Simulation summary

Crystal, Case, Theory, Remark, Hf 4f7/2 chemical shift referenced to the substrate's own Hf 4f7/2 line [eV], Initial-state component of the Hf 4f7/2 binding energy shift with respect to the substrate line [eV], Core-hole screening contribution to the Hf 4f7/2 BE shift relative to the substrate signal [eV]
clean monoclinic HfO2(-111) surface, "surface Hf atom (bonded to 6 O, and to N of the adsorbate; 1.1 Å below the adsorbate-free surface's top heavy atom) beside intact adsorbed aniline, coverage 0.76 per nm²", r2SCAN ΔSCF on r2SCAN+rVV10 geometries, "its lab check passed, but had no case like this; less sure for a transition metal in a compound", 0.16, 0.14, 0.02